Calculated properties

gaseous TaPhF4⁺, doublet, cation of: tetrafluoro(phenyl)tantalum / ωB97X-D3(BJ) / Hirshfeld spin population on each F atom 0.00
gaseous CHF2Br⁻, doublet, in loosely held pieces, anion of: bromodifluoromethane / ωB97X-D3(BJ) / Hirshfeld spin population on each F atom 0.11 / Hirshfeld spin population on the Br atom 0.01
gaseous CHF2I⁻, doublet, in loosely held pieces, anion of: difluoroiodomethane / ωB97X-D3(BJ) / Hirshfeld spin population on each F atom 0.11 / Hirshfeld spin population on the I atom 0.01